First-principles data

## C_Si defect near the SiO₂/4H-SiC(112̄0) interface after nitridation of the SiO₂, on the 4H-SiC side, 6.8 Å from interface 1, site with 4 C nearest neighbors
HSE06 hybrid DFT results
remark: one site in one model; shallow levels aren't counted
energetically favoured defect charge q throughout the energy gap of 4H-SiC: 0.00 e